crystal	case	method	remark	thermodynamic transition level ε(+1/0) relative to the 4H-SiC valence band maximum [eV]	thermodynamic transition level ε(0/-1) relative to the 4H-SiC valence band maximum [eV]
C on Si's site with added H near the interface of SiO2 on the polar faces of 4H-SiC	3.2 Å into the 4H-SiC from interface 1, the Si face, (0001), of 4H-SiC against SiO2	hybrid DFT (HSE06)	one site in one model; the passivant doesn't stay bonded at the defect; this method missed its lab check	1.51	2.20